{"compound": "Ge1 O8 Si3", "space_group": "P3, trigonal", "system": "-1.5% uniaxial strain along [1-100]", "method": "PET-OMat-S (machine-learned potential)", "strain-induced change in total energy [meV/atom]": -8.021, "tension-positive uniaxial stress [GPa]": -1.096}
{"compound": "As3 Ga8 P3 Sb2", "space_group": "Pm, monoclinic", "system": "+5.4% shear strain between [001] and [010]", "method": "GFN1-xTB (tight binding)", "strain-induced change in total energy [meV/atom]": 4.970, "σ_shear [GPa]": 1.203}